Ga5N2As3 [R3m] / r2SCAN+D3(BJ) / volume per atom: 17.7 Å^3/atom
WAlSe2S2 [Cmmm] / PBEsol / volume per atom: 20.1 Å^3/atom
Ca3Sc2O6 [I4/mmm], P = 6 GPa / r2SCAN / volume per atom: 13.1 Å^3/atom
CaMgSe2 [R3m] / PBEsol / volume per atom: 22.8 Å^3/atom